We ran r²SCAN on BeF2 in P4122 and found that its enthalpy of formation is -3.49 eV per atom. In experiments on BeF2 (phase not stated), the formation enthalpy is -1026.8 kJ/mol (298 K).
When Li2CrO3 in P21/m is calculated with r2SCAN+U, the enthalpy of formation is -2.24 eV per atom.
When Ni₅Sr in Cmcm, #63 is calculated with r²SCAN, the enthalpy of formation is 0.03 eV per atom.
When MnNiK₂Cl₆ in P4/mmm, #123 is calculated with r2SCAN+U, the enthalpy of formation is -1.69 eV per atom.